When a surface Hf atom (bonded to 6 O; 2.1 Å below the surface's top heavy atom; one of 3 alike) of hydroxyl-covered m-HfO₂(1̄11) with terminal OH at 2.3/nm², bridging OH at 2.3/nm² and H₂O at 2.3/nm² is calculated with r2SCAN ΔSCF on r2SCAN+rVV10 geometries (remark: its lab check passed, but had no case like this; less sure for a transition metal in a compound), the hafnium 4f7/2 core-electron binding energy shift (ΔCEBE) from the same level in the substrate is 0.27 eV, the Hf 4f7/2 core-level shift excluding final-state screening, relative to the same line of the substrate is 0.12 eV and the relaxation contribution to the Hf 4f7/2 chemical shift with respect to the substrate peak is 0.15 eV.

When a Hf atom (in C6H20HfN3O3Zr; bonded to 2 O and 3 N) of the adsorbed product of the step Zr-O-H* + Hf(NMe2)4 → Zr-O-Hf(NMe2)3* + HNMe2 (earlier: ZrCl4 binds at O-H and loses Cl as HCl, then H2O replaces the grafted group's Cl with OH, releasing HCl (three times)) on α-cristobalite SiO2(101) with 4.9 single silanols per nm² (coverage 0.61 per nm²) is calculated with r2SCAN ΔSCF on r2SCAN+rVV10 geometries (remark: not checked against measurements; the product may have lower forms; less sure for a transition metal in a compound), the Hf 4f7/2 core-level binding energy shift relative to hafnium bonded to 4 nitrogen atoms in gas-phase tetrakis(dimethylamido)hafnium is 0.60 eV, the initial-state part of the Hf 4f7/2 shift (relative to Hf bonded to 4 N in gaseous Hf(NMe2)4) is 1.08 eV and the final-state (screening) part of the Hf 4f7/2 shift (relative to Hf bonded to 4 N in gaseous Hf(NMe2)4) is -0.48 eV.